{"compound": "Sn at an Zr site in a-Cu50Zr50", "system": "unweighted average over sites", "method": "r2SCAN", "remark": "a learned potential made the glass", "QTAIM charge of Sn [e]": -0.54, "V_Bader(Sn) [Å^3]": 23.7, "magnetic moment of Sn [μ_B]": 0, "nearest-neighbor distance of Sn [angstrom]": 2.70}